First-principles data

Q: What does LDA (VWN) give for a sheet of InTe?
A: The computed Eg (direct) is 1.396 eV.

Q: What does DFT-LDA give for MnOsSi2 (P21) (at 12 GPa)?
A: The N(E) within ~0.2 eV of EF is 0.748 states/eV per atom and the highest spin magnetic moment among all atomic sites is 0.000 Bohr magnetons.